SnCl4 on Si(100)-(2×1) where every dimer carries one OH on one atom and one H on the other, the OH always on the same side of the row, molecular adsorption, coverage 0.85 nm⁻² by r2SCAN+rVV10 (remark: at best metastable, as a reacted form is lower in r2SCAN+rVV10) → deformation energy of the surface 0.22 eV, adsorbate strain energy (distortion/interaction analysis) 0.49 eV, interaction energy (E_int) of the distorted fragments, adsorbate and surface -1.54 eV, nonlocal correlation contribution to the adsorption energy (dispersion) -0.40 eV, change in vibrational zero-point energy (ZPE) due to adsorption 0.02 eV, highest normal-mode wavenumber of the adsorbate in the harmonic approximation 381 cm^-1